At the r²SCAN level, VMoP$_{2}$I$_{2}$ in P$\bar{6}$m2 (pressurized to 1.5 GPa) shows a calculated band-gap energy of 0.00 eV.